First-principles data

Compound, System, Theory, Remark, "Binding energy of the Ti 2p3/2 photoemission line (zero at the Fermi level, calibrated using one measured line) [eV]"
pristine (001) facet of C54-type TiSi₂, "surface Ti atom (bonded to 7 Si, and to O and C of the adsorbate; level with the adsorbate-free surface's top heavy atom) beside intact adsorbed COS, surface coverage 0.64 nm⁻²", RPBE ΔSCF on r²SCAN+rVV10 geometries, "its lab check passed, but had no case like this; the thin slab distorts; the surface is metastable, as it has a lower form; partly dissociated, with a bond stretched by over 18%; its calibration, in a metal, may not carry over", 454.01